Relaxed structures from a DFT study of the gas-phase ligand exchange CoCl2 + SiH2I2 → CoClI + SiH2ClI

They can include metastable forms and fragments. Learned potentials proposed many of the starting structures.

The products' complex (2 Cl, 1 Co, 2 H, 2 I and 1 Si atoms, quartet), relaxed in ωB97X-D3(BJ):
8
pbc="F F F"
Co -0.638 2.04 0.555
Cl -2.041 0.401 0.772
Cl 1.698 -2.805 -1.043
I 0.034 4.387 0.731
Si 0.304 -1.483 -0.347
H 0.019 -1.79 1.058
H -0.825 -1.449 -1.284
I 1.449 0.7 -0.442

The reactants' complex (2 Cl, 1 Co, 2 H, 2 I and 1 Si atoms, quartet), relaxed in ωB97X-D3(BJ):
8
pbc="F F F"
Co 0.346 1.43 -0.866
Cl -1.63 1.982 -0.146
Cl 2.009 2.135 -2.042
I -0.219 -1.181 -1.66
Si -0.314 -1.259 0.768
H 0.096 -2.603 1.215
H -1.645 -0.85 1.236
I 1.358 0.347 1.494
